Compound; Space group; System; Functional; Result
ordered Mg0.2Zn0.8S; -; (11-20)-oriented film, about 8 Å thick (on the ordered crystal's own axes); HSE06@PBE; calculated E_gap 3.74 eV
Mg2Sn3O8; P63mc; Au substituting for Mg (6-fold site), 1 in 4; HSE06; "calculated widest band gap in the vicinity of the Fermi level 0.933 eV; calculated energy gap between occupied and unoccupied states 0.000 eV; total spin magnetic moment of the cell 1.008 μB; highest spin moment of any atom 0.550 μB"